Calculated properties

| formula | space group | functional | result |
|---|---|---|---|
| Ba4CdZnAs4 | I222 | hybrid DFT (HSE06) | calculated least direct gap 1.33 eV |
| SrCaIBr3 | P21, No. 4 | r2SCAN+rVV10 | largest coupling of a longitudinal thickness vibration 0.1 %; largest longitudinal piezoelectric strain coefficient 2.2 pC/N; largest longitudinal piezoelectric stress coefficient 0.07 C/m²; largest transverse coefficient e31,f of a clamped film 0.09 C/m²; largest longitudinal piezoelectric voltage coefficient 32.7 mV m/N; largest harvesting figure e31,f²/ε 0.1 GPa |